DFT results

Within DFT-r2SCAN, GdAg9Au17 (Cm) (remark: the magnetic order is undecided) is found to have a magnetic moment of 0.00 μ_B/atom. Mn₈CoNi₃Al₄ (P4̄3m) was studied in DFT-r2SCAN, where its magnetic moment equals 0.23 μ_B/atom. Within DFT-r2SCAN, Pt₁₄CuGe (P1̄) is found to have a crystal density of 19.78 g/cm³, an E_compound − E_competing phases of 33 meV per atom, an atomisation energy per atom of 5.54 eV per atom and an electronic density of states at the Fermi level N(EF) of 1.30 per eV per atom. Na₄Ag₂MnCl₈ (I4/mmm) (gap: HSE06, wavelength: 589, thickness: 500) was studied in an independent-particle absorption spectrum (r²SCAN+rVV10, shifted to HSE06's gap), where its theoretical energy of the absorption threshold above the fundamental gap equals 1.35 eV, its optical constant n at 589 nm equals 1.79 and its Δn at 589 nm equals 0.005. TaMo₂B₂ (P4/mbm) was studied in DFT (LDA), where its crystal density equals 11.50 g/cm³, its E_compound − E_competing phases equals 94 meV per atom and its electronic density of states at the Fermi level N(EF) equals 0.51 per eV per atom. Sr₅In₃ (I4/mcm) was studied in DFT-r2SCAN (remark: the magnetic order is undecided), where its magnetic moment equals 0.04 μ_B/atom. Within GW (G0W0 from r²SCAN), Li₂MgSiTe₃Se (Pc) (start: r²SCAN) is found to have a theoretical energy band gap of 3.48 eV. Within DFT-r2SCAN, the (0001) surface of Mo2Ir2B (P63/mmc) (slab: large) is found to have a ΔE_N* (r2SCAN) of -0.55 eV, a ΔE_O* (r2SCAN) of 0.60 eV and a nitrogen adsorption energy minus oxygen adsorption energy with the r2SCAN meta-GGA functional of -1.15 eV. Ba₂(SO₄)₂·H₂O (P3₁21) (carriers: electrons) was studied in HSE06 with spin-orbit coupling where it matters, at 300 K, where its conduction-band DOS effective mass from HSE06 equals 0.59 m_0. zirconium(II) fluoride (ZrF₂) (P6₃/mmc) was studied in r²SCAN+D4, where its magnetic moment equals 0.00 μ_B/atom. Zn₉O₈(OH)F(100) surface (Pnma) was studied in HSE06, as a correction to r²SCAN+rVV10, where its IP (HSE06) equals 9.13 eV and its depth of the HSE06 conduction band minimum below the vacuum level equals 6.41 eV. Within DFT-r2SCAN, IrBH (Pmmm) is found to have an average volume per atom of 10.3 Å³/atom.